Calculated properties

Q: What does ωB97M-V/SMD//B3LYP-D4 with no outer waters give for aqueous [Cu(C2H6O2)(H2O)2]⁺ (distorted T-shaped, singlet, ligand bound by 1 alcohol OH, protonated at alcohol O and coordinated alcohol O; ligand, in any protonation state: ethylene glycol)?
A: The IAO partial charge of Cu is 0.75 e, the intrinsic atomic orbital charge on the ethylene glycol ligand is 0.13 e, the average intrinsic atomic orbital (IAO) charge per coordinated water molecule is 0.06 e and the IAO charge on the most positive H is 0.442 e.